Calculated properties

When a 2D sheet of HfZr$_{3}$Se$_{4}$Te$_{4}$ is calculated with SevenNet-0 (machine-learned potential) (remark: doubtful: the cell and its end members may not have kept one structure), the E$_{mix}$ (reference: HfSeTe and ZrSeTe sheets of the same type) is -0.153 meV per atom.